Computed values

r2SCAN + spin-orbit coupling run on Ti₂Mn₂Ir₂AlSi (P4̄m2, tetragonal) finished: Mn orbital moment for magnetization along the c axis = 0.020 Bohr magnetons
r2SCAN + spin-orbit coupling run on V₃Cr₂Ru (P4/mmm, tetragonal) finished: Cr orbital moment for magnetization along the c axis = -0.004 Bohr magnetons, Ru orbital moment for magnetization along the c axis = 0.020 Bohr magnetons, Cr orbital magnetic moment (spin quantization axis along a) = -0.003 Bohr magnetons, Ru orbital magnetic moment (spin quantization axis along a) = 0.017 Bohr magnetons
r2SCAN + spin-orbit coupling run on GeVSe₃ (P2₁/m, monoclinic) finished: orbital magnetic moment of vanadium with spins along [−0.07 0 1] = -0.021 Bohr magnetons
r2SCAN + spin-orbit coupling run on CaEuH2I2 (P4mm) finished: Eu orbital moment for magnetization along the c axis = -0.040 Bohr magnetons, Eu orbital magnetic moment (spin quantization axis along a) = -0.025 Bohr magnetons
r2SCAN + spin-orbit coupling run on CrRh₅Zn₄ (P4/mmm, tetragonal) finished: Cr orbital moment for magnetization along the c axis = 0.009 Bohr magnetons, Cr orbital magnetic moment (spin quantization axis along a) = 0.004 Bohr magnetons
r2SCAN + spin-orbit coupling run on manganese iodate (Mn(IO₃)₂) (P2₁, monoclinic) finished: orbital magnetic moment of manganese with spins along [1 0 0.34] = 0.003 Bohr magnetons, Mn orbital moment for magnetization along [1 0 1̄] = 0.003 Bohr magnetons
r2SCAN + spin-orbit coupling run on Hf₆FeP₂ (P6̄2m, hexagonal) finished: Fe orbital moment for magnetization along the c axis = 0.069 Bohr magnetons
r2SCAN + spin-orbit coupling run on Ti₂Mn₂IrPtAl₂ (P4̄m2, tetragonal) finished: Ir orbital magnetic moment (spin quantization axis along a) = 0.007 Bohr magnetons